At the DFT-r2SCAN level, Chevrel-phase YbMo₆S₈ shows a crystal density of 6.06 g/cm³, an energy relative to the most stable decomposition products of -27 meV per atom, a cohesive energy of the solid of 5.00 eV/atom and a D(EF) of 0.79 per eV per atom.
According to DFT-r2SCAN, La₂Cu₂Ag [No. 127] has a shear modulus G of 14 GPa and an elastic modulus of 38 GPa.
At the DFT-r2SCAN level, CeGeSi [I41md] shows a volume of 21.8 Å³/atom.
According to DFT-r2SCAN, the Mg₁₇TlAl₁₁(110) surface [No. 8] (remark: on the Mg2TlAl side of (110), N next to Mg, H to Al and Mg) has a NH₃ dissociation barrier relative to the adsorbed molecule at the r2SCAN level of 1.34 eV, a r²SCAN barrier height Eb for dissociative chemisorption of gaseous NH₃ of 0.41 eV, a r2SCAN energy of NH₃ fragments coadsorbed on neighboring sites of -1.29 eV and a transition-state (TS) energy for NH₃ splitting at the r2SCAN level of 0.409 eV.
At the derived from a search for surface states (r2SCAN) level, BaO3 [Aea2] (remark: may differ on a face or cut of like energy) shows a semilocal Eg(surface)/Eg(bulk) of 95 %.
According to DFT-r2SCAN, Eu₃Ge₅ [No. 189] has a magnetization M of 0.00 μB per atom.
According to DFT-r2SCAN, Th2Al3Si [P6/mmm] has a heat of formation of -0.55 eV/atom.
According to DFT-r2SCAN, the Ag₂CuSbS₄(110) surface [No. 121] has a surface energy γ of 0.33 J/m2.
According to DFT-r2SCAN, α-hexacelsian (BaAl₂Si₂O₈) has a magnetization M of 0.00 μB per atom.
According to DFT-r2SCAN, the CsHgSbSe₃(001) surface [No. 36] has a surface energy γ of 0.15 J/m2.
At the DFT-r2SCAN level, the MoCr₂C(011) surface [No. 63] (non-spin-polarized) shows an electron work function of 4.74 eV.
According to r2SCANh, PbY₁₆Zn₇S₃₂ [No. 215] has a volume of 24.1 Å³/atom.
At the DFT-r2SCAN level, the Fe₂Co₁₃(313̄) surface [No. 12] shows a surface energy γ of 2.49 J/m2.
According to DFT-r2SCAN, a (001) slab of Ni₂O(PO₄) [No. 62] has an electron work function of 6.66 eV.
According to DFT-HSE06, Tl₂HgSiSe₄ [No. 121] has a calculated bandgap of 1.32 eV.
According to DFT-HSE06, SrTa4O11 [P6322] has a calculated bandgap of 5.12 eV.